At the PBE0@PBE level, a 2D form of In8Te4Se3S (biaxial strain ε∥ = +0.75%) shows a computed E_gap of 2.45 eV.

At the PBEsol level, La2Ru6InSi3 (Pmm2) (uniaxial [001] strain of -3%) shows a computed E_gap of 0.00 eV.